| Crystal | Symmetry | Theory | Result | experimental value |
|---|---|---|---|---|
| orthorhombic InS | Pnnm | vdW-DF-cx | net magnetization 0.00 Bohr magnetons per atom | - |
| wurtzite AlN | - | r2SCANh | optical dielectric constant 4.09; lowest optical phonon frequency at Γ 253 cm⁻¹; highest phonon frequency at Γ with the non-analytical term correction 937 cm⁻¹ | electronic permittivity = 4.6 |